Calculated properties

compound & system & functional & remark & result \\
\hline
MgGeAs$_2$(001)/InAs(100) heterointerface & - & r2SCAN+rVV10 with dielectric-dependent hybrid r2SCAN band edges & not checked against measurements & VBM of MgGeAs$_2$ relative to InAs -0.27 eV; CBM of MgGeAs$_2$ relative to InAs 1.13 eV \\
AgTa0.75Sb0.25O3/KTaO3 on YInO3(001) & - & a dielectric-dependent hybrid+SOC & this method failed a lab check: barrier for electrons & CBM of KTaO$_3$ relative to AgTa$_{0.75}$Sb$_{0.25}$O$_3$ -0.127 eV \\
SrTiO$_3$/Sr$_{0.5}$Ba$_{0.5}$TiO$_3$ heterostructure on KTaO$_3$(001) & - & a dielectric-dependent hybrid+SOC & - & VBM of SrTiO3 relative to Sr0.5Ba0.5TiO3 0.011 eV; calculated band gap of SrTiO$_3$ 3.371 eV; calculated band gap of Sr0.5Ba0.5TiO3 3.223 eV \\
TmIn$_3$(100)/MgTa$_2$O$_6$(100) & - & r2SCAN+rVV10 & - & closest atomic contact across the interface 2.11 angstrom; interface dipole Δ -1.22 eV \\
MgF$_2$(100)/RaF$_2$(110) & - & r2SCAN+rVV10 & - & work of separation W$_{sep}$ 0.67 J m-2; closest atomic contact across the interface 1.90 angstrom; interface dipole Δ 0.98 eV \\
BaZrO3/SrSn0.25Zr0.75O3 heterostructure on SrSn0.25Zr0.75O3(001) & - & a dielectric-dependent hybrid+SOC & this method failed a lab check: barrier for electrons & CBM of SrSn0.25Zr0.75O3 relative to BaZrO3 0.782 eV \\
Bi$_3$Se$_4$(0001)/Zr$_2$InN(0001) & - & r2SCAN+rVV10 & - & work of separation W$_{sep}$ 3.60 J m-2; closest atomic contact across the interface 2.64 angstrom; contact potential difference V$_{CPD}$ 0.17 eV \\
Ca$_2$AsI(0001)/AlSb(111)B & - & r2SCAN+rVV10 & - & work of separation W$_{sep}$ 0.31 J m-2; closest atomic contact across the interface 2.77 angstrom; interface dipole Δ -0.29 eV \\
Ga$_{0.1875}$Al$_{0.8125}$N/AlN heterostructure on AlN(10$\bar{1}$0) & - & HSE06+SOC & this method failed a lab check: barrier for holes & VBM of Ga0.1875Al0.8125N relative to AlN 0.174 eV \\
GaAs(100) contacted by Ag & - & r2SCAN & - & interfacial energy 0.99 J m-2 \\
cubic CdSe(110)/GaSb(110) & - & r2SCAN+rVV10 & - & ideal work of separation 1.11 J m-2; minimum atom–atom separation across the interface 2.49 angstrom; interface dipole Δ 0.19 eV \\
Ge$_{0.375}$Si$_{0.625}$/Ge$_{0.9375}$Si$_{0.0625}$ heterostructure on Ge(001) & - & HSE06+SOC & - & CBM of Ge0.9375Si0.0625 relative to Ge0.375Si0.625 0.463 eV; VBM of Ge0.375Si0.625 relative to Ge0.9375Si0.0625 -0.305 eV; calculated band gap of Ge0.375Si0.625 0.602 eV; calculated band gap of Ge0.9375Si0.0625 0.760 eV \\
LaMg$_2$(100)/PaAs$_2$(001) & - & r2SCAN+rVV10 & - & work of separation W$_{sep}$ 1.56 J m-2; closest atomic contact across the interface 2.74 angstrom; contact potential difference V$_{CPD}$ -1.65 eV \\
P4/nbm BaAl2Te4(100) on P4/nmm NaMgAs(001) & - & r2SCAN+rVV10 & - & work of separation W$_{sep}$ 0.19 J m-2; closest atomic contact across the interface 3.12 angstrom; interface dipole Δ 0.51 eV \\
CdSnP$_2$(100)/CuAlTe$_2$(001) heterointerface, fit 2 & - & r2SCAN+rVV10 with HSE06 band edges & not checked against measurements & VBM of CdSnP$_2$ relative to CuAlTe$_2$ -0.57 eV; CBM of CdSnP$_2$ relative to CuAlTe$_2$ -1.48 eV \\
Ga on InAs(110) & - & r2SCAN with HSE06 band edges & this method failed a lab check: a barrier's change between two contacts on one III–V crystal; this method failed a lab check: a barrier's change between two nitrides or other such compounds on Si or Ge & Schottky barrier to the conduction band -0.28 eV; Schottky barrier to the valence band 0.53 eV \\
a-B$_{0.9}$Ca$_{0.1}$O$_{1.45}$/GaSb & - & r2SCAN with hybrid band edges & a learned potential made the glass; this method failed its lab check & conduction-band offset ΔE$_c$ (B$_{0.9}$Ca$_{0.1}$O$_{1.45}$ minus GaSb) 3.424 eV; valence-band offset ΔE$_v$ (barrier for holes from GaSb into B$_{0.9}$Ca$_{0.1}$O$_{1.45}$) 5.532 eV \\
TiIr$_3$(100)/In(110) & - & r2SCAN+rVV10 & - & work of separation W$_{sep}$ 3.15 J m-2; closest atomic contact across the interface 2.73 angstrom; contact potential difference V$_{CPD}$ 1.20 eV \\
P4/mmm FePt(001) on Pa-3 PtP2(100) & - & r2SCAN+rVV10 & this method failed a lab check: work of separation & work of separation W$_{sep}$ 3.53 J m-2 \\
Si(100) contacted by WSi$_2$, with Er segregation & - & r2SCAN & - & interfacial energy 1.42 J m-2 \\
Si→C substitution at the Sc$_3$Si$_5$(11$\bar{2}$0)/Si(001) junction interface & 1.12×10¹⁴/cm² & r2SCAN & another sort of site lies lower; an idealized interface; this method failed its lab check & ΔE (main interface site → interfacial interstitial site) -0.32 eV; ΔE (interstitial in Sc$_3$Si$_5$ interior minus main interface site) -0.13 eV; energy for Si-site substitution in the Sc$_3$Si$_5$ interior with respect to the main interfacial site 0.93 eV \\
Ni$_2$Ge(001)/Ca(100) & - & r2SCAN+rVV10 & - & work of separation W$_{sep}$ 2.72 J m-2; closest atomic contact across the interface 2.73 angstrom; contact potential difference V$_{CPD}$ 2.05 eV \\
I4/mmm VNi3(001) on P43212 Y2Ge2O7(001) & - & r2SCAN+rVV10 & - & closest atomic contact across the interface 1.83 angstrom \\
largely disordered LaOs deposited on a-HfO$_2$, with 7 O/nm² at the interface & - & r2SCAN & a learned potential made the glass; this method failed its lab check & EWF 3.619 eV \\